DFT results

| Formula | Theory | Remark | Bond strength (BDE, 0 K) [eV] |
|---|---|---|---|
| the gas-phase dissociation CrO2F → CrOF + O | PBE0-D3(BJ)//ωB97X-D3(BJ) | not checked against measurements | 4.25 |